1. As2 Cu2 Hf1 [P-3m1, trigonal]: MACE-MPA-0 (machine-learned potential) formation energy -0.40 eV per atom
2. Hf1 Zn3 [Pm-3m, cubic]: revTPSS formation energy -0.21 eV per atom
3. F6 Pd1 Sc1 [P-1, triclinic]: hybrid DFT (HSE06) formation energy -2.65 eV per atom
4. Ni2PdO4 [Cmmm]: r2SCAN+rVV10 formation energy -0.91 eV per atom